crystal & system & functional & smallest bonded N–Si distance [Å] & longest N–Si bond length [Å] \\
\hline
β-Si$_{3}$N$_{4}$ (10-10) with surface densities of 4.5 nm⁻² for NH$_{2}$ and 4.5 nm⁻² for NH & surface N atom (bonded to 3 Si; 2.4 Å below the surface's top heavy atom; one of 12 alike) & r²SCAN+rVV10 & 1.73 & 1.74 \\